First-principles data

formula; system; functional; remark; Bader charge of Ge (ground state) [e]; Bader charge of Ge (with the core hole, counting its charge) [e]
OH/H-terminated Ge(100)-(2×1) (one of each per dimer, all OH on the same side of the dimer row); "surface Ge atom (bonded to O and 2 Ge, and to O of the adsorbate; 1.6 Å below the adsorbate-free surface's top heavy atom) beside reacted RuO4 (turned into HO4Ru (with H from the slab, on Ge)), 0.78 nm⁻² coverage"; r²SCAN on r²SCAN+rVV10 geometries; other products may be lower; 1.19; 1.11